HfFe6Ge6 (Immm); r2SCAN; shortest Fe–Ge bond length: 2.48 Å; distance between nearest germanium atoms: 2.57 Å; shortest Hf–Ge bond length: 2.76 Å
La3Ge3Si2 (Cmcm); r2SCAN; shortest Ge–Si bond length: 2.51 Å; shortest La–Ge bond length: 3.09 Å; shortest La–Si bond length: 3.09 Å
Rb2SiTeSe2 (C2/m); r²SCAN+rVV10; shortest Si–Se bond length: 2.22 Å; shortest Si–Te bond length: 2.46 Å; shortest Rb–Se bond length: 3.37 Å
Sr2Rh4GeBi3 (P-4m2); r2SCAN; shortest Rh–Bi bond length: 2.62 Å; shortest Rh–Ge bond length: 2.62 Å; shortest Sr–Ge bond length: 3.49 Å
KNaGa2H8 (R-3m); r2SCAN; shortest Ga–H bond length: 1.58 Å; shortest Na–H bond length: 2.38 Å; shortest K–H bond length: 2.83 Å
C2H3N5O2 (P2_1/c); r²SCAN+rVV10; shortest C–H bond length: 1.08 Å; shortest O–N bond length: 1.22 Å; distance between nearest nitrogen atoms: 1.31 Å; shortest C–N bond length: 1.32 Å
Ba4In3 (R-3); r2SCAN; shortest Ba–In bond length: 3.46 Å; distance between nearest barium atoms: 3.68 Å
C9H9BrO3 (P2_1); r²SCAN+rVV10; shortest H–O bond length: 1.00 Å; shortest C–H bond length: 1.08 Å; shortest C–O bond length: 1.23 Å; distance between nearest carbon atoms: 1.38 Å; shortest C–Br bond length: 1.90 Å
AgPu(SO4)2 (C2/m); r²SCAN+U; shortest S–O bond length: 1.44 Å; shortest Ag–O bond length: 2.39 Å; shortest Pu–O bond length: 2.40 Å
CaMn2(PO4)2 (C2/c); r²SCAN+U; shortest P–O bond length: 1.52 Å; shortest Mn–O bond length: 2.03 Å; shortest Ca–O bond length: 2.31 Å
Hf4N3 (I4/mmm); r2SCAN; shortest Hf–N bond length: 2.18 Å
Rb3CrNp2S6 (C2/m); r²SCAN+rVV10; shortest Cr–S bond length: 2.54 Å; shortest Np–S bond length: 2.78 Å; shortest Rb–S bond length: 3.24 Å
Mn3Zn11 (Immm); r2SCAN; distance between nearest zinc atoms: 2.47 Å; shortest Mn–Zn bond length: 2.67 Å; distance between nearest manganese atoms: 2.75 Å
Ca2MnGa3 (P6_3/mmc); r2SCAN; shortest Mn–Ga bond length: 2.70 Å; shortest Ca–Ga bond length: 3.14 Å
Cs2ThBr6 (Fm-3m); r²SCAN+rVV10; shortest Th–Br bond length: 2.83 Å; shortest Cs–Br bond length: 3.93 Å
Hf3AuC (Pm-3m); r2SCAN; shortest Hf–C bond length: 2.22 Å; shortest Hf–Au bond length: 3.14 Å
BiAlO3 (C2/c); r2SCAN; shortest Al–O bond length: 1.89 Å; shortest Bi–O bond length: 2.27 Å
Y6Rh2S (P2_1/c); r2SCAN; shortest Y–S bond length: 2.68 Å; shortest Y–Rh bond length: 2.75 Å
Y5CoRh4 (P4/mmm); r2SCAN; shortest Y–Co bond length: 2.95 Å; shortest Y–Rh bond length: 2.95 Å
Ra2YOsO6 (Fm-3m); r2SCAN; shortest Os–O bond length: 1.98 Å; shortest Y–O bond length: 2.25 Å; shortest Ra–O bond length: 2.99 Å
Ca2LaZn2Ga2 (R-3m); r2SCAN; shortest Zn–Ga bond length: 2.55 Å; shortest Ca–Ga bond length: 3.14 Å; shortest La–Zn bond length: 3.27 Å
UPt (Cmcm); r2SCAN; shortest U–Pt bond length: 2.89 Å
Ba2PtAs2 (C2/m); r²SCAN+rVV10; shortest Pt–As bond length: 2.48 Å; shortest Ba–As bond length: 3.35 Å; shortest Ba–Pt bond length: 3.37 Å
Cs3SnCl6 (P21/c); r²SCAN+rVV10; shortest Sn–Cl bond length: 2.61 Å; shortest Cs–Cl bond length: 3.30 Å
SrPd2Sn2 (I4/mmm); r2SCAN; shortest Pd–Sn bond length: 2.65 Å; shortest Sr–Pd bond length: 3.58 Å
Ag5Bi (Cmmm); r2SCAN; distance between nearest silver atoms: 2.88 Å; shortest Ag–Bi bond length: 3.00 Å
Sr3La4Te8 (C2/m); r²SCAN+rVV10; shortest La–Te bond length: 3.21 Å; shortest Sr–Te bond length: 3.26 Å
Cs2PdSeS (Imm2); r²SCAN+rVV10; shortest Pd–S bond length: 2.41 Å; shortest Pd–Se bond length: 2.49 Å; shortest Cs–S bond length: 3.50 Å
Ca2PdPtSn4 (Amm2); r2SCAN; shortest Pt–Sn bond length: 2.77 Å; shortest Pd–Sn bond length: 2.78 Å; shortest Ca–Pd bond length: 3.06 Å; shortest Ca–Pt bond length: 3.06 Å
RbRhIrSb2 (I-4m2); r²SCAN+rVV10; shortest Ir–Sb bond length: 2.58 Å; shortest Rh–Sb bond length: 2.58 Å; shortest Rb–Sb bond length: 3.67 Å
Fe2Si (P-62m); r2SCAN; shortest Fe–Si bond length: 2.26 Å
LaIrPt (Imma); r2SCAN; distance between nearest platinum atoms: 2.72 Å; shortest Ir–Pt bond length: 2.74 Å; shortest La–Ir bond length: 3.21 Å